| compound | space group | system | method | remark | result |
|---|---|---|---|---|---|
| trigonal Y3Sb2S | P-3m1 | (11-20) surface, slab thickness = 12.5 Å | HSE | - | computed band gap E_g 0.00 eV |
| W4MoS7Se3 | Cm | sheet, 1 layer | HSE06+D3(BJ) | doubtful | electron affinity 3.81 eV |